Computed values

cyclo[CH(CH2CH3)CH2CH2CH2CH2] adsorbed on Ir(211)
functional: rev-vdW-DF2
length of the longest C-C bond within the adsorbed species: 1.55 Å
maximum C–H bond distance in the adsorbate: 1.16 Å